{"formula": "TmRh₃B", "sg": "Pm3̄m", "xc": "DFT-r2SCAN", "unscreened plasma energy of the conduction electrons [eV]": 3.66, "lowest bulk plasmon energy [eV]": 13.69, "solar absorptivity of the opaque material [%]": 48, "daylight transmission at 10 nm thickness [%]": 16, "mean ε2 over 800–2500 nm (interband only, no Drude term)": 15}
{"formula": "CaIn₂SnTe₄", "sg": "P2/m", "xc": "r²SCAN+rVV10", "unscreened plasma energy of the conduction electrons [eV]": 2.82, "minimum principal-axis bare plasma energy ħω_p,min [eV]": 2.36, "lowest bulk plasmon energy [eV]": 1.12, "width of the transparent region above the plasmon frequency [eV]": 0.00, "solar absorptivity of the opaque material [%]": 54, "daylight transmission at 10 nm thickness [%]": 23}
{"formula": "LaPt3Ge", "sg": "P4mm", "xc": "DFT-r2SCAN", "unscreened plasma energy of the conduction electrons [eV]": 4.42, "minimum principal-axis bare plasma energy ħω_p,min [eV]": 3.98, "lowest bulk plasmon energy [eV]": 12.89, "quasi-static Q_LSPR (−ε1/ε2) at 633 nm": 0.35, "solar absorptivity of the opaque material [%]": 41, "daylight transmission at 10 nm thickness [%]": 27}
{"formula": "SrWNiP₂", "sg": "I4̄m2", "xc": "DFT-r2SCAN", "unscreened plasma energy of the conduction electrons [eV]": 2.66, "minimum principal-axis bare plasma energy ħω_p,min [eV]": 2.43, "lowest bulk plasmon energy [eV]": 17.21, "solar absorptivity of the opaque material [%]": 56, "daylight transmission at 10 nm thickness [%]": 31, "hyperbolic window width [eV]": 0.00}
{"formula": "Sc₂PdCuIn₄", "sg": "Amm2", "xc": "DFT-r2SCAN", "unscreened plasma energy of the conduction electrons [eV]": 3.39, "minimum principal-axis bare plasma energy ħω_p,min [eV]": 3.16, "lowest bulk plasmon energy [eV]": 12.46, "quasi-static Q_LSPR (−ε1/ε2) at 633 nm": 0.04, "solar absorptivity of the opaque material [%]": 44, "daylight transmission at 10 nm thickness [%]": 25}
{"formula": "Zr₃Mo₄", "sg": "I4/mmm", "xc": "DFT-r2SCAN", "unscreened plasma energy of the conduction electrons [eV]": 4.81, "minimum principal-axis bare plasma energy ħω_p,min [eV]": 3.72, "lowest bulk plasmon energy [eV]": 12.27, "solar absorptivity of the opaque material [%]": 36, "daylight transmission at 10 nm thickness [%]": 14, "hyperbolic window width [eV]": 0.00}
{"formula": "SrCaLa₂Ir", "sg": "P4/mmm", "xc": "DFT-r2SCAN", "unscreened plasma energy of the conduction electrons [eV]": 2.62, "minimum principal-axis bare plasma energy ħω_p,min [eV]": 2.28, "lowest bulk plasmon energy [eV]": 9.98, "solar absorptivity of the opaque material [%]": 45, "daylight transmission at 10 nm thickness [%]": 31, "hyperbolic window width [eV]": 0.00}
{"formula": "SrY3Co", "sg": "Pm-3m", "xc": "DFT-r2SCAN", "unscreened plasma energy of the conduction electrons [eV]": 2.16, "lowest bulk plasmon energy [eV]": 10.66, "quasi-static Q_LSPR (−ε1/ε2) at 633 nm": 0.23, "solar absorptivity of the opaque material [%]": 44, "daylight transmission at 10 nm thickness [%]": 30, "mean ε2 over 800–2500 nm (interband only, no Drude term)": 27}
{"formula": "BaCuSn₃", "sg": "I4mm", "xc": "DFT-r2SCAN", "unscreened plasma energy of the conduction electrons [eV]": 4.71, "minimum principal-axis bare plasma energy ħω_p,min [eV]": 2.14, "lowest bulk plasmon energy [eV]": 11.66, "quasi-static Q_LSPR (−ε1/ε2) at 633 nm": 0.12, "solar absorptivity of the opaque material [%]": 38, "daylight transmission at 10 nm thickness [%]": 21}
{"formula": "Mo₂Rh₅Pt₂", "sg": "C2/m", "xc": "DFT-r2SCAN", "unscreened plasma energy of the conduction electrons [eV]": 3.91, "minimum principal-axis bare plasma energy ħω_p,min [eV]": 3.39, "quasi-static Q_LSPR (−ε1/ε2) at 633 nm": 0.34, "solar absorptivity of the opaque material [%]": 26, "daylight transmission at 10 nm thickness [%]": 8, "hyperbolic window width [eV]": 0.00}
{"formula": "Y3Ag2Ge4", "sg": "C2/m", "xc": "DFT-r2SCAN", "unscreened plasma energy of the conduction electrons [eV]": 3.33, "minimum principal-axis bare plasma energy ħω_p,min [eV]": 2.22, "lowest bulk plasmon energy [eV]": 14.39, "solar absorptivity of the opaque material [%]": 47, "daylight transmission at 10 nm thickness [%]": 24, "hyperbolic window width [eV]": 0.00}
{"formula": "CdBiSb", "sg": "P1", "xc": "r²SCAN+rVV10", "unscreened plasma energy of the conduction electrons [eV]": 5.67, "minimum principal-axis bare plasma energy ħω_p,min [eV]": 3.96, "lowest bulk plasmon energy [eV]": 12.78, "quasi-static Q_LSPR (−ε1/ε2) at 633 nm": 0.80, "solar absorptivity of the opaque material [%]": 25, "daylight transmission at 10 nm thickness [%]": 17}